DFT results

Formula  Symmetry  System  measured  Theory  Remark  Surface energy [J/m2]
β-gallium sesquioxide  C2/m, monoclinic  (100)-oriented surface, 12.1 Å thick  -  RPBE  doubtful: it includes the strain energy of another functional's geometry  0.31
Ni2Cu3  C2/m  (001) surface, 4.0 Å film  -  r2SCAN+rVV10  doubtful: it includes the strain energy of another functional's geometry  2.81
tetragonal diiron arsenide  P4/nmm, tetragonal  (100)-oriented surface, 9.2 Å thick  -  r²SCAN  doubtful: it includes the strain energy of another functional's geometry  1.22
rutile vanadium(IV) oxide  -  (001)-oriented surface, 5.6 Å thick  -  GGA-PBEsol  -  1.25
FeSnAs  Pmn21, orthorhombic  (100)-oriented surface, 7.5 Å thick  -  GGA-PBEsol  doubtful  1.25
TiHfCN  P4/mmm, tetragonal  (110)-oriented surface, 6.7 Å thick  -  GGA-PBE  -  1.51
manganese(II) pyrovanadate  C2/m, monoclinic  (010)-oriented surface, 8.5 Å thick  -  PET-OMat-S (machine-learned potential)  -  0.60
Co2NiSi6  P-3m1, trigonal  (11-20)-oriented surface, 7.6 Å thick  -  MACE-MPA-0 (machine-learned potential)  -  1.46
Cu4TiS4  I-42m, tetragonal  (001)-oriented surface, 20.9 Å thick  -  MACE-MPA-0 (machine-learned potential)  -  0.29
α-cristobalite silicon(IV) oxide  -  (100)-oriented surface, 10.1 Å thick  SiO2 (phase not stated): mean surface energy = 0.287 J/m² (surface free energy in vacuo)  GGA-PBEsol  -  2.04
zinc-blende cobalt mononitride  -  (110)-oriented surface, 6.0 Å thick  -  GGA-PBE  -  1.25
CoPd  C2/m, monoclinic  (001)-oriented surface, 8.7 Å thick  -  MEAM (force field)  -  2.04
CuAl2-type chromium diantimonide  -  (101)-oriented surface, 10.6 Å thick  -  MACE-MPA-0 (machine-learned potential)  -  0.47
ilmenite nickel titanium trioxide  -  (0001)-oriented surface, 13.8 Å thick  -  PBEsol+U  doubtful: it includes the strain energy of another functional's geometry  2.09
In2GaAs3  P3m1  (11-20) surface, 6.3 Å film  -  SevenNet-l3i5 (machine-learned potential)  -  0.45
InSb3Se2Te4  Cm, monoclinic  (010)-oriented surface, 6.3 Å thick  -  GGA-PBE  -  0.28
WNbO4  Cmmm  (010) surface, 14.1 Å film  -  GGA-PBE  -  1.00
NaBiSSe  R3m, rhombohedral  (11-20)-oriented surface, 8.2 Å thick  -  GGA-PBEsol  -  0.44
chalcopyrite-type LiPN2  -  (110)-oriented surface, 6.4 Å thick  -  PBE+D3(BJ)  doubtful: it includes the strain energy of another functional's geometry  2.39
hcp elemental cadmium  -  (10-10)-oriented surface, 5.1 Å thick  Cd (phase not stated): mean surface energy = 0.67 J/m² (573 K)  GGA-PBEsol  doubtful  0.53
lanthanum yttriate  P-3m1, trigonal  (11-20)-oriented surface, 3.8 Å thick  -  GGA-PBE  doubtful: it includes the strain energy of another functional's geometry  0.93
Al2GaP2As  Imm2  (010) surface, 7.9 Å film  -  MACE-MPA-0 (machine-learned potential)  -  0.71
FeB-type titanium monosilicide  -  (001)-oriented surface, 12.5 Å thick  -  PET-MAD-S 1.6 (machine-learned potential)  -  2.54
PdNiGaAs  Pmn21, orthorhombic  (100)-oriented surface, 5.2 Å thick  -  GGA-PBEsol  -  1.37